* reaction Ti(CH3CH(CH3)OH)(CH3CH(CH3)O)(NH)* → Ti(CH3CH(CH3)O)(NH)* + CH3CH(CH3)OH* on N/Ti-terminated TiN(100): optB88-vdW//rev-vdW-DF2 (remark: the same calculation in rev-vdW-DF2 missed its lab check) activation barrier from the adsorbed reactant 0.27 eV
* CCHCHCC adsorbed on Al/Ni-terminated NiAl(110) precovered with 8.5 O per nm², 0.94 nm² cell: RPBE//rev-vdW-DF2 (remark: the same calculation in rev-vdW-DF2 missed its lab check on clean surfaces; the layer rearranges into a higher form than its reference, and a lower one may exist) formation energy (against CH4(g) and H2(g)) 9.85 eV, change in adsorption energy from the clean surface (positive if weaker) 1.03 eV
* amorphous GaZnO_x (Ga/Zn = 5/1), Ga atom (neighbours O at 1.85, 1.88, 1.90 and 2.28 Å; nearest metal Ga at 2.91 Å; 4.4 Å from the defect) with the most spin in its sphere at an O vacancy holding one H (charge 0; as H on metal; the missing O was bonded to 3 Ga; nearest metals Ga at 1.8 Å, Ga at 1.9 Å, Ga at 2.3 Å, Ga at 2.9 Å and Ga at 3.3 Å): r2SCAN (remark: not checked against measurements; a learned potential made the glass; this method's Ga and In couplings were 30 to 70% too small in two measured radicals; the isotropic part lacks core polarization; this form is never the stable one in HSE06) isotropic ⁶⁹Ga hyperfine coupling 1632 MHz, principal ⁶⁹Ga hyperfine value (smallest in size) 1569 MHz, principal ⁶⁹Ga hyperfine value (middle in size) 1571 MHz, principal ⁶⁹Ga hyperfine value (largest in size) 1756 MHz
* Mo(CO)₆ on amorphous SiO₂ with 4.1 Si-CH₃ groups/nm², coverage 0.69 per nm², intact: RPBE-D3//r2SCAN+rVV10 (remark: not checked against measurements; one small patch, and a learned potential made the glass) adsorption energy (negative if bound) -0.56 eV
* gas-phase reaction Rh(EtCp)(CO)2 + NH3 → Rh(NH2)(CO)2 + EtCpH: transition-state theory on PBE0-D3(BJ) (remark: not checked against measurements; the saddle lies below the separated products; the barrier from the reactants' complex may be much higher) log10 of the rate per molecule in s⁻¹ under 100 Pa of the co-reactant (200 °C) -11.2, log10 of the rate per molecule in s⁻¹ under 100 Pa of the co-reactant (300 °C) -8.7, log10 of the rate per molecule in s⁻¹ under 100 Pa of the co-reactant (400 °C) -7.0
* Ge(C₂H₄NO₂)(OH)₃(H₂O) + C₂H₅NO₂ = Ge(C₂H₄NO₂)₂(OH)₂ + 2 H₂O (aqueous), ligand, in any protonation state: glycinate: PBE0-D3(BJ)/SMD//B3LYP-D4 with no outer waters (remark: not checked against measurements, and ωB97M-V/SMD's mean absolute error on binding constants is 8.1 log units) log10 of the equilibrium constant at 25 °C 8.3
* a-Zn₂SiO₄, reaction Si-O + HF → Si-F + H-O of one molecule with one Si-O bond, lowest found in a search over such bonds: PBE0-D3(BJ) on r2SCAN+rVV10 geometries (remark: the same calculation in r2SCAN+rVV10 missed its lab check on reaction energies; a learned potential made the glass; the search is unsure in glasses with a metal) reaction energy (from the free gas and the empty glass, negative if favourable) -0.97 eV
* SiN* dissociation to N* and Si* on the Al-terminated Al₃Ta(110) surface: harmonic transition-state theory on optB88-vdW//rev-vdW-DF2 (remark: the same calculation in rev-vdW-DF2 missed its lab check on barriers; a lower minimum than the products' lies just after the saddle) log10 of the backward rate constant in s⁻¹ (300 °C, per site at unit coverages) 12.5
* N on O's site in amorphous Ga-Zn oxide (Ga:Zn = 1:5), at an O site originally bonded to Zn at 1.89 Å, Zn at 1.94 Å, Zn at 1.96 Å, Zn at 2.19 Å, Fermi level at the conduction band minimum, against ½N2 and ½O2: DD-PBE0 (remark: a learned potential made the glass; not checked against measurements, and a related check on crystals missed; a single hole may be bound too weakly; one site in one model) formation energy (charge 0) 4.48 eV
* Ru [P63/mmc], free-standing 0.94 nm diameter [2-1-10] nanowire, 14 atoms per repeat: r2SCAN (remark: magnetic here, unlike the bulk, perhaps spuriously; functionals differ widely on its moments; its moments gain little, and may vanish with more k-points) largest atomic magnetic moment 0.64 μB, lowest atomic magnetic moment (negative if opposed to the largest) -0.18 μB, net sum of the atomic magnetic moments (per 14-atom cell) 1.72 μB
* Cl adsorbed on clean Al(100), coverage 18.9 nm⁻², reaction Cl(g) → Cl(surface), 1.27 nm² cell: RPBE//r2SCAN+rVV10 (remark: r2SCAN+rVV10 missed its lab check; a rebuilt layer, which a real surface needn't reach) mean reaction energy (from zero up to this coverage) -3.01 eV
* a-InGaZnO₄ (cooling rate 3 K/ps), In atom (with a share of the trapped electrons; neighbours O at 2.21, 2.25, 2.28, 2.28 and 2.35 Å; nearest metal Ga at 2.81 Å; 1.78 Å from the defect) at an O vacancy (charge 0; the missing O was bonded to 2 In and 1 Ga; nearest metals Ga at 1.6 Å, In at 1.8 Å, In at 2.4 Å, Ga at 3.3 Å and Zn at 3.4 Å): r2SCAN (remark: such values missed their lab check, which had only other elements; a learned potential made the glass; the sign means little, as η is near 1) quadrupole coupling C_Q of ¹¹⁵In 141 MHz, field-gradient asymmetry η 0.93
* gas-phase dissociative ionization e⁻ + GaMe2(OAc) → GaMe2⁺ + OAc + 2 e⁻: B2GP-PLYP-D3(BJ)//ωB97X-D3(BJ) (remark: not checked against measurements) thermochemical threshold energy at 0 K 10.91 eV
* anatase cell of 8 TiO₂ units with scandium replacing 1 of the titanium atoms and 1 H in the interstices, lowest arrangement found, stress-free, space group Cm, the ideal anatase cell's axes a ≤ b: PBEsol (remark: not checked against measurements) lattice constant a 3.790 Å, lattice constant b 3.801 Å, lattice constant c 9.681 Å, volume per formula unit 34.87 Å³, largest deviation of a cell angle from 90° 0.2 degrees
* amorphous InZnO_x (In/Zn = 1/3), O atom (bonded to 4 Zn; 3.73 Å from the defect) at interstitial H (charge -1; as a hydroxyl; nearest metals Zn at 2.3 Å, Zn at 2.5 Å, Zn at 2.6 Å, In at 2.7 Å and Zn at 3.0 Å): HSE06 on r2SCAN geometries (remark: such values missed their lab check; a learned potential made the glass; it may ionize in a larger cell; metals trap two of the electrons, and in HSE06 such forms are almost never as stable as charge +1) quadrupole coupling C_Q of ¹⁷O -1.74 MHz
* the aqueous oxidation of the Ge-Ge bond of Ge(GeH3)F2-GeH3 (a cluster model of germanium) by HO2⁻, 3 further explicit waters, etchant at 1 mol/L, multistep oxidation: r2SCAN-D4/SMD//B3LYP-D4 (remark: this method missed its lab check; ωB97M-V's barriers for Ge and SiGe are far above those from measured etch rates) Gibbs energy barrier at 25 °C (largest rise from the reactants or any minimum reached first, even off the path) 49.0 kJ/mol, log10 of the Eyring rate per bond in s⁻¹ (25 °C, 1 mol/L of etchant) 4.2